| crystal | symmetry | case | theory | result |
|---|---|---|---|---|
| GaCu4Sc(111) surface | F-43m | - | learned potential, on a structure that it relaxed and DFT didn't | adsorption energy of C by a learned potential, on a structure that it relaxed and DFT didn't 2.80 eV |
| Ga2RhNi(110) surface | Fm-3m | slab: large | learned potential, on a structure that it relaxed and DFT didn't | adsorption energy of C by a learned potential, on a structure that it relaxed and DFT didn't 3.37 eV; adsorption energy of CH3 by a learned potential, on a structure that it relaxed and DFT didn't 0.99 eV; adsorption energy of C less that of CH3 by a learned potential, on a structure that it relaxed and DFT didn't 2.37 eV |
| ScCu4Al | F-43m | (111) surface | learned potential, on a structure that it relaxed and DFT didn't | adsorption energy of C by a learned potential, on a structure that it relaxed and DFT didn't 2.02 eV |
| Mn5Si3B(11-22) surface | P63/mcm | slab: large | learned potential, on a structure that it relaxed and DFT didn't | adsorption energy of C by a learned potential, on a structure that it relaxed and DFT didn't 2.37 eV; adsorption energy of O by a learned potential, on a structure that it relaxed and DFT didn't -0.90 eV; adsorption energy of C less that of O by a learned potential, on a structure that it relaxed and DFT didn't 3.27 eV |
| Fe3Si(114) surface | I4/mmm | - | learned potential, on a structure that it relaxed and DFT didn't | adsorption energy of C by a learned potential, on a structure that it relaxed and DFT didn't 2.29 eV; adsorption energy of O by a learned potential, on a structure that it relaxed and DFT didn't -0.50 eV; adsorption energy of C less that of O by a learned potential, on a structure that it relaxed and DFT didn't 2.78 eV |
| PrNi5 | P6/mmm | (10-10) surface | learned potential, on a structure that it relaxed and DFT didn't | adsorption energy of C by a learned potential, on a structure that it relaxed and DFT didn't 1.43 eV; adsorption energy of O by a learned potential, on a structure that it relaxed and DFT didn't -1.90 eV; adsorption energy of C less that of O by a learned potential, on a structure that it relaxed and DFT didn't 3.33 eV |